Simulation summary

Crystal	Case	Theory	Remark	A_dip(¹⁸¹Ta) (A∥ = A_iso + 2A_dip) [MHz]
ferroelectric orthorhombic HfO2	Al substituting for Hf adjacent to Ta substituting for Hf, charge +1, spin 1/2, about C1 symmetry, nucleus: Ta with 7 O at 1.93 to 2.26 Å, part of the defect, 4.19 Å from the atom with the most spin	DD-PBE0 on HSE06 geometries	transition-metal guests' couplings missed their lab check; the electron may be partly the host's own; the isotropic part lacks core polarization	0.33